Relaxed structures from a DFT study of Ti on Si's site at the perfect 60° dislocation in Si (Fd-3m)

They can include metastable forms and reference structures, such as a clean host or a free molecule. Learned potentials proposed many of the starting structures, and made any amorphous part.

The defect in the dipole's cell (Si575Ti), relaxed in r2SCAN:
576
Lattice="18.2425 -18.9558 -1.0481 21.6862 18.9558 0.6063 0 0 15.3992" pbc="T T T"
Si 23.826 -0.386 -0.161
Si 25.952 0.48 -0.153
Si 17.629 -2.761 -0.06
Si 19.813 -16.201 0.002
Si 22.102 -15.402 0.017
Si 20.049 -6.719 0.05
Si 15.479 -3.599 0.005
Si 22.115 -3.55 -0.029
Si 24.326 -2.723 -0.008
Si 15.45 -15.435 0.053
Si 15.623 -13.084 0.124
Si 22.27 -13.033 0.067
Si 17.832 -12.252 0.08
Si 24.545 -12.27 0.11
Si 17.884 -9.891 0.101
Si 24.592 -9.875 0.108
Si 20.097 -9.084 0.078
Si 13.494 -6.837 0.139
Si 26.842 -6.647 0.126
Si 15.637 -5.952 0.082
Si 22.262 -5.918 0.05
Si 29.096 -3.306 0.146
Si 11.297 -3.183 0.139
Si 13.527 -9.155 0.164
Si 26.849 -9.074 0.17
Si 29.096 -5.76 0.191
Si 11.324 -9.885 0.329
Si 31.535 -2.639 0.346
Si 10.894 -0.933 0.328
Si 32.21 -0.327 0.445
Si 9.124 -6.153 0.471
Si 38.787 -0.426 0.505
Si 34.484 0.398 0.509
Si 6.911 -6.799 0.59
Si 9.143 -3.865 0.58
Si 34.904 2.737 0.711
Si 4.991 -2.747 0.75
Si 30.643 3.86 0.796
Si 33.004 6.766 0.866
Si 5.434 -0.411 0.963
Si 7.71 0.31 1.035
Si 1.139 0.411 0.968
Si 30.78 6.142 0.971
Si 8.402 2.619 1.131
Si 28.595 9.847 1.12
Si 29.009 0.96 1.224
Si 10.846 3.289 1.342
Si 10.843 5.744 1.297
Si 26.463 6.739 1.287
Si 13.088 9.06 1.317
Si 26.414 9.076 1.279
Si 24.302 13.068 1.346
Si 24.577 3.565 1.429
Si 17.685 5.911 1.437
Si 24.308 5.912 1.401
Si 13.097 6.633 1.363
Si 19.897 6.707 1.435
Si 19.84 9.07 1.402
Si 15.345 9.861 1.375
Si 22.051 9.874 1.375
Si 22.097 12.234 1.392
Si 15.39 12.257 1.37
Si 17.664 13.019 1.409
Si 24.457 15.419 1.414
Si 15.635 2.725 1.501
Si 22.395 2.752 1.531
Si 28.413 3.162 1.53
Si 17.847 3.545 1.522
Si 17.829 15.388 1.456
Si 20.115 16.186 1.47
Si 13.979 -0.458 1.675
Si 20.542 -0.409 1.739
Si 16.119 0.388 1.668
Si 27.151 -0.292 1.773
Si 22.718 0.405 1.753
Si 18.742 -15.399 1.936
Si 18.76 -3.566 1.881
Si 14.377 -2.809 1.924
Si 20.944 -2.756 1.873
Si 16.499 -16.237 1.953
Si 18.922 -13.039 1.994
Si 21.163 -12.237 1.991
Si 21.217 -9.868 2.002
Si 16.787 -9.099 2.03
Si 23.456 -9.077 2.022
Si 16.735 -6.744 2.008
Si 23.421 -6.694 1.987
Si 18.92 -5.927 1.966
Si 25.657 -5.875 2.027
Si 12.365 -3.908 2.043
Si 25.549 -3.486 1.951
Si 27.798 -2.598 2.011
Si 14.561 -12.263 2.055
Si 14.601 -9.926 2.086
Si 27.974 -9.921 2.113
Si 30.229 -6.621 2.14
Si 12.432 -6.191 2.117
Si 32.519 -5.882 2.244
Si 10.23 -9.166 2.297
Si 32.638 -3.494 2.279
Si 34.985 -2.763 2.341
Si 31.156 0.713 2.26
Si 10.226 -6.865 2.359
Si 35.486 -0.43 2.429
Si 37.758 0.38 2.448
Si 5.866 -5.972 2.539
Si 8.126 -2.956 2.54
Si 5.939 -3.644 2.64
Si 33.864 3.63 2.627
Si 31.627 2.964 2.69
Si 10.847 -0.898 2.773
Si 34.036 5.951 2.761
Si 2.187 -0.398 2.892
Si 4.476 0.405 2.931
Si 8.568 -0.673 2.954
Si 4.952 2.742 2.988
Si 29.704 6.823 2.968
Si 29.692 9.127 3.024
Si 7.301 3.465 3.057
Si 7.419 5.856 3.091
Si 9.71 6.598 3.199
Si 11.963 9.901 3.224
Si 25.321 9.906 3.199
Si 25.35 12.24 3.242
Si 12.156 2.624 3.324
Si 14.291 5.876 3.309
Si 27.532 6.067 3.254
Si 16.526 6.69 3.348
Si 23.2 6.719 3.32
Si 16.484 9.07 3.309
Si 23.143 9.073 3.29
Si 18.723 9.857 3.325
Si 18.774 12.226 3.331
Si 21.015 13.026 3.326
Si 14.405 3.493 3.389
Si 21.223 3.555 3.438
Si 21.017 5.911 3.367
Si 21.19 15.387 3.383
Si 23.433 16.22 3.366
Si 12.692 0.304 3.503
Si 19.028 2.751 3.461
Si 25.522 2.787 3.458
Si 17.226 -0.421 3.637
Si 19.39 0.402 3.634
Si 27.58 3.761 3.564
Si 23.922 -0.391 3.703
Si 26.087 0.484 3.717
Si 19.817 -16.198 3.845
Si 22.11 -3.553 3.82
Si 17.638 -2.765 3.797
Si 24.326 -2.738 3.848
Si 15.422 -15.432 3.872
Si 22.101 -15.395 3.862
Si 22.268 -13.028 3.914
Si 17.83 -12.254 3.926
Si 17.882 -9.892 3.947
Si 20.096 -9.085 3.926
Si 20.048 -6.72 3.895
Si 15.64 -5.956 3.938
Si 22.262 -5.921 3.898
Si 15.491 -3.6 3.85
Si 11.222 -2.999 3.853
Si 15.617 -13.079 3.959
Si 24.543 -12.266 3.956
Si 24.591 -9.873 3.955
Si 13.539 -9.182 4.047
Si 26.847 -9.074 4.017
Si 13.511 -6.871 4.044
Si 26.838 -6.648 3.974
Si 29.089 -5.761 4.036
Si 29.081 -3.31 3.99
Si 11.333 -9.903 4.189
Si 31.502 -2.637 4.184
Si 32.039 -0.297 4.213
Si 9.136 -6.097 4.313
Si 34.384 0.411 4.315
Si 6.923 -6.756 4.437
Si 9.137 -3.798 4.407
Si 38.801 -0.433 4.356
Si 34.86 2.745 4.518
Si 5.016 -2.752 4.613
Si 33.006 6.745 4.729
Si 1.129 0.417 4.809
Si 30.779 3.788 4.757
Si 5.534 -0.425 4.853
Si 30.792 6.086 4.855
Si 7.879 0.287 4.971
Si 8.435 2.624 4.992
Si 28.597 9.892 4.974
Si 26.41 6.88 5.14
Si 26.387 9.184 5.127
Si 10.863 3.298 5.202
Si 10.85 5.748 5.152
Si 13.102 6.635 5.215
Si 13.091 9.06 5.169
Si 15.347 9.858 5.227
Si 22.054 9.874 5.223
Si 22.1 12.235 5.241
Si 15.394 12.251 5.223
Si 24.312 13.053 5.195
Si 15.629 2.727 5.345
Si 17.681 5.908 5.288
Si 24.292 5.944 5.251
Si 19.894 6.703 5.288
Si 19.841 9.069 5.251
Si 17.668 13.013 5.259
Si 17.835 15.379 5.305
Si 24.475 15.411 5.27
Si 20.117 16.181 5.316
Si 22.295 2.753 5.409
Si 28.728 2.988 5.42
Si 17.849 3.541 5.367
Si 24.434 3.589 5.371
Si 13.847 -0.5 5.498
Si 16.015 0.378 5.503
Si 20.554 -0.413 5.571
Si 22.716 0.411 5.572
Si 18.763 -3.57 5.735
Si 20.946 -2.76 5.725
Si 27.244 -0.316 5.708
Si 16.493 -16.233 5.775
Si 18.739 -15.402 5.772
Si 18.918 -13.042 5.842
Si 21.16 -12.241 5.842
Si 23.415 -6.704 5.838
Si 18.929 -5.929 5.817
Si 12.294 -3.736 5.807
Si 25.541 -3.506 5.806
Si 14.381 -2.809 5.763
Si 14.589 -12.275 5.912
Si 14.626 -9.949 5.948
Si 21.213 -9.872 5.853
Si 16.798 -9.095 5.882
Si 23.452 -9.084 5.872
Si 16.746 -6.74 5.859
Si 12.387 -6.061 5.934
Si 25.65 -5.889 5.88
Si 27.788 -2.635 5.87
Si 27.974 -9.916 5.962
Si 30.229 -6.613 5.988
Si 10.238 -9.141 6.138
Si 32.518 -5.87 6.086
Si 32.639 -3.478 6.117
Si 10.222 -6.839 6.2
Si 34.984 -2.757 6.179
Si 35.455 -0.419 6.233
Si 31.359 0.653 6.235
Si 37.743 0.384 6.272
Si 5.882 -5.957 6.401
Si 8.188 -2.95 6.416
Si 5.984 -3.627 6.507
Si 29.084 0.88 6.456
Si 33.99 3.624 6.518
Si 31.805 2.937 6.614
Si 34.069 5.95 6.619
Si 2.164 -0.397 6.721
Si 4.435 0.415 6.741
Si 4.946 2.747 6.829
Si 29.704 6.857 6.808
Si 8.77 -0.726 6.913
Si 7.297 3.479 6.897
Si 7.417 5.866 6.936
Si 29.699 9.155 6.867
Si 9.708 6.605 7.047
Si 27.497 6.197 7.061
Si 23.14 9.087 7.147
Si 11.964 9.907 7.073
Si 25.319 9.925 7.085
Si 25.359 12.258 7.111
Si 12.164 2.595 7.184
Si 14.411 3.484 7.245
Si 27.562 3.921 7.178
Si 14.29 5.869 7.163
Si 21.015 5.916 7.223
Si 16.525 6.685 7.202
Si 23.197 6.734 7.179
Si 16.485 9.065 7.161
Si 18.723 9.854 7.176
Si 18.773 12.223 7.183
Si 21.012 13.023 7.176
Si 21.182 15.384 7.231
Si 23.42 16.218 7.205
Si 19.001 2.749 7.326
Si 25.565 2.798 7.289
Si 21.181 3.557 7.324
Si 12.758 0.279 7.428
Si 17.225 -0.417 7.453
Si 23.827 -0.397 7.539
Si 19.401 0.401 7.467
Si 25.968 0.447 7.541
Si 17.63 -2.76 7.641
Si 19.805 -16.202 7.695
Si 15.499 -15.435 7.738
Si 22.097 -15.403 7.713
Si 20.048 -6.721 7.75
Si 15.48 -3.596 7.706
Si 22.108 -3.557 7.672
Si 24.317 -2.735 7.695
Si 15.634 -13.082 7.822
Si 22.268 -13.034 7.765
Si 24.544 -12.271 7.809
Si 17.839 -12.25 7.779
Si 17.887 -9.89 7.8
Si 24.591 -9.875 7.807
Si 20.099 -9.084 7.778
Si 13.5 -6.831 7.839
Si 26.842 -6.648 7.826
Si 15.642 -5.949 7.783
Si 22.26 -5.923 7.751
Si 29.097 -3.302 7.847
Si 11.3 -3.176 7.84
Si 13.539 -9.149 7.867
Si 26.849 -9.074 7.869
Si 29.096 -5.756 7.89
Si 11.34 -9.878 8.032
Si 31.54 -2.633 8.044
Si 10.894 -0.928 8.03
Si 9.128 -6.141 8.176
Si 38.783 -0.424 8.204
Si 32.228 -0.326 8.15
Si 34.504 0.39 8.204
Si 6.913 -6.781 8.297
Si 9.145 -3.856 8.283
Si 4.99 -2.746 8.45
Si 34.98 2.721 8.383
Si 30.785 3.848 8.576
Si 33.024 6.772 8.566
Si 5.433 -0.41 8.663
Si 7.709 0.31 8.735
Si 1.136 0.409 8.665
Si 30.81 6.132 8.688
Si 8.401 2.62 8.83
Si 28.594 9.87 8.831
Si 29.04 0.955 8.891
Si 10.848 3.29 9.042
Si 10.844 5.744 8.997
Si 26.428 6.84 9.033
Si 13.089 9.06 9.017
Si 26.391 9.153 9.003
Si 24.301 13.07 9.047
Si 28.625 3.207 9.079
Si 17.685 5.911 9.142
Si 24.295 5.942 9.104
Si 13.098 6.634 9.063
Si 19.896 6.707 9.144
Si 19.84 9.071 9.105
Si 15.346 9.862 9.074
Si 22.049 9.877 9.08
Si 22.096 12.237 9.093
Si 15.391 12.258 9.069
Si 17.666 13.021 9.108
Si 24.456 15.421 9.114
Si 15.641 2.727 9.209
Si 17.855 3.547 9.239
Si 24.466 3.592 9.209
Si 17.829 15.391 9.155
Si 20.115 16.188 9.168
Si 22.321 2.752 9.265
Si 13.98 -0.456 9.377
Si 20.547 -0.409 9.44
Si 16.12 0.389 9.37
Si 27.197 -0.281 9.492
Si 22.723 0.41 9.457
Si 18.748 -15.401 9.639
Si 18.759 -3.565 9.583
Si 14.379 -2.807 9.626
Si 20.944 -2.757 9.575
Si 16.509 -16.238 9.66
Si 18.923 -13.04 9.695
Si 21.163 -12.238 9.692
Si 21.217 -9.869 9.703
Si 16.794 -9.095 9.731
Si 23.456 -9.078 9.722
Si 16.738 -6.742 9.709
Si 23.421 -6.697 9.687
Si 18.922 -5.926 9.667
Si 25.655 -5.878 9.727
Si 12.366 -3.905 9.744
Si 25.548 -3.491 9.651
Si 27.79 -2.599 9.709
Si 14.577 -12.257 9.757
Si 14.611 -9.923 9.788
Si 27.974 -9.922 9.812
Si 30.229 -6.62 9.838
Si 12.436 -6.188 9.817
Si 32.519 -5.88 9.943
Si 10.236 -9.16 9.995
Si 32.637 -3.493 9.978
Si 34.983 -2.761 10.042
Si 31.166 0.728 9.964
Si 10.231 -6.86 10.06
Si 35.486 -0.429 10.136
Si 5.863 -5.962 10.245
Si 8.125 -2.951 10.243
Si 37.758 0.38 10.151
Si 5.938 -3.635 10.343
Si 34.018 3.62 10.315
Si 31.836 2.942 10.39
Si 10.847 -0.896 10.475
Si 34.06 5.945 10.457
Si 2.183 -0.397 10.592
Si 4.473 0.405 10.631
Si 8.568 -0.669 10.656
Si 4.945 2.743 10.687
Si 29.718 6.837 10.663
Si 29.699 9.137 10.726
Si 7.296 3.465 10.756
Si 7.418 5.856 10.791
Si 27.542 6.109 10.947
Si 9.708 6.598 10.898
Si 11.963 9.902 10.923
Si 25.308 9.935 10.93
Si 12.156 2.625 11.025
Si 14.291 5.876 11.011
Si 23.202 6.727 11.034
Si 16.484 9.071 11.011
Si 23.139 9.081 10.998
Si 18.723 9.859 11.028
Si 18.774 12.228 11.033
Si 25.344 12.262 10.958
Si 21.014 13.029 11.029
Si 14.405 3.494 11.092
Si 27.62 3.799 11.111
Si 21.021 5.913 11.076
Si 16.526 6.691 11.052
Si 21.188 15.39 11.084
Si 23.431 16.22 11.068
Si 12.692 0.305 11.204
Si 19.038 2.754 11.19
Si 25.566 2.818 11.159
Si 21.236 3.559 11.197
Si 17.23 -0.421 11.337
Si 19.395 0.403 11.337
Si 23.945 -0.373 11.403
Si 26.119 0.507 11.421
Si 22.116 -3.546 11.52
Si 17.637 -2.766 11.498
Si 24.332 -2.727 11.545
Si 19.813 -16.197 11.554
Si 15.452 -15.435 11.596
Si 22.098 -15.395 11.566
Si 22.267 -13.029 11.615
Si 17.834 -12.253 11.629
Si 17.886 -9.891 11.649
Si 20.099 -9.083 11.627
Si 20.051 -6.716 11.596
Si 15.636 -5.962 11.639
Si 22.265 -5.916 11.599
Si 15.49 -3.605 11.551
Si 11.222 -2.998 11.554
Si 15.623 -13.079 11.663
Si 24.542 -12.266 11.656
Si 24.591 -9.873 11.656
Si 13.529 -9.196 11.745
Si 26.847 -9.075 11.717
Si 13.506 -6.883 11.744
Si 26.839 -6.649 11.673
Si 29.089 -5.761 11.734
Si 29.08 -3.31 11.687
Si 11.322 -9.933 11.882
Si 31.501 -2.635 11.884
Si 32.029 -0.291 11.909
Si 9.136 -6.096 12.012
Si 34.379 0.411 12.025
Si 6.923 -6.751 12.138
Si 9.137 -3.797 12.108
Si 38.798 -0.431 12.061
Si 34.904 2.736 12.245
Si 5.014 -2.748 12.317
Si 28.962 2.305 12.259
Si 30.791 3.717 12.358
Si 32.985 6.709 12.418
Si 1.127 0.418 12.513
Si 30.767 6.026 12.543
Si 5.532 -0.422 12.554
Si 7.878 0.289 12.673
Si 8.432 2.625 12.691
Si 28.593 9.899 12.669
Si 26.393 9.176 12.837
Si 10.86 3.297 12.901
Si 10.849 5.748 12.851
Si 24.321 5.936 12.948
Si 13.1 6.636 12.914
Si 26.441 6.869 12.858
Si 13.09 9.061 12.868
Si 15.346 9.859 12.927
Si 22.051 9.876 12.93
Si 22.098 12.237 12.945
Si 15.393 12.252 12.922
Si 24.308 13.062 12.909
Si 15.625 2.724 13.05
Si 17.682 5.907 12.991
Si 19.896 6.704 12.994
Si 19.84 9.069 12.954
Si 17.666 13.015 12.961
Si 17.833 15.382 13.007
Si 24.472 15.417 12.978
Si 20.115 16.184 13.019
Si 22.411 2.775 13.145
Si 17.845 3.539 13.079
Si 24.596 3.595 13.143
Si 13.846 -0.506 13.198
Si 16.014 0.374 13.203
Si 20.566 -0.402 13.269
Si 22.732 0.422 13.271
Si 18.768 -3.566 13.435
Si 20.952 -2.751 13.424
Si 27.204 -0.337 13.432
Si 16.492 -16.234 13.505
Si 18.739 -15.402 13.489
Si 18.918 -13.042 13.546
Si 21.16 -12.241 13.544
Si 23.416 -6.703 13.538
Si 18.931 -5.926 13.517
Si 12.288 -3.749 13.507
Si 25.543 -3.505 13.502
Si 14.375 -2.818 13.462
Si 14.581 -12.278 13.612
Si 14.622 -9.952 13.647
Si 21.214 -9.872 13.554
Si 16.795 -9.096 13.581
Si 23.453 -9.083 13.573
Si 16.746 -6.741 13.559
Si 12.375 -6.079 13.632
Si 25.65 -5.889 13.579
Si 27.791 -2.641 13.57
Si 27.974 -9.916 13.662
Si 30.228 -6.612 13.687
Si 10.213 -9.179 13.827
Si 32.517 -5.869 13.787
Si 32.637 -3.477 13.816
Si 10.207 -6.868 13.894
Si 34.983 -2.755 13.883
Si 35.449 -0.416 13.941
Si 31.321 0.648 13.934
Si 37.74 0.384 13.981
Si 5.881 -5.958 14.101
Si 8.187 -2.951 14.116
Si 5.983 -3.628 14.207
Si 29.037 0.883 14.157
Si 33.959 3.628 14.215
Si 31.76 2.932 14.282
Si 34.056 5.951 14.317
Si 2.165 -0.394 14.424
Si 4.436 0.417 14.442
Si 4.948 2.748 14.531
Si 29.638 6.787 14.481
Si 29.669 9.105 14.548
Si 8.77 -0.727 14.613
Si 7.298 3.48 14.598
Ti 28.449 3.583 14.58
Si 7.417 5.867 14.636
Si 27.459 5.919 14.71
Si 9.708 6.606 14.747
Si 23.146 9.077 14.847
Si 11.963 9.907 14.773
Si 25.327 9.911 14.79
Si 25.363 12.247 14.816
Si 12.158 2.592 14.882
Si 14.402 3.483 14.942
Si 14.287 5.868 14.862
Si 21.03 5.913 14.921
Si 16.522 6.685 14.9
Si 23.216 6.723 14.875
Si 16.482 9.066 14.86
Si 18.72 9.855 14.877
Si 18.771 12.223 14.883
Si 21.01 13.024 14.878
Si 21.181 15.385 14.933
Si 23.417 16.223 14.91
Si 19.022 2.749 15.023
Si 25.985 2.888 15.017
Si 21.213 3.553 15.019
Si 12.755 0.277 15.126
Si 17.226 -0.418 15.151
Si 19.404 0.401 15.163
